Computed values

Crystal & Space group & Method & Magnetization M [μ_B/atom] \\
\hline
AgBF4 & I41/a & PBE & 0.00 \\